* amorphous InGaZnO4 of low density (5.53 g/cm³), Zn atom (neighbours O at 1.93, 1.96, 1.99 and 2.11 Å; H at 1.72 Å; nearest metal Ga at 2.67 Å; 1.72 Å from the defect) at interstitial H (charge 0; as H on metal; nearest metals Zn at 1.7 Å, Zn at 1.7 Å, Ga at 3.0 Å, Zn at 3.3 Å and In at 3.4 Å): r2SCAN meta-GGA (remark: a learned potential made the glass; the structure isn't a minimum in HSE06; this form is never the stable one in HSE06) s-channel spin population in the atom's projector augmented-wave sphere -0.009 electrons, np↑ − np↓ within the atomic PAW sphere 0.002 electrons, d-orbital spin population in the atom's PAW sphere 0.080 electrons